Formula & Space group & Method & ΔE$_{hull}$ [meV atom⁻¹] & E$_{coh}$ [eV atom⁻¹] & Theoretical density [g/cc] \\
\hline
C$_{7}$H$_{10}$S$_{2}$ & Fdd2 & r2SCAN+rVV10 & 137 & 4.43 & 1.47 \\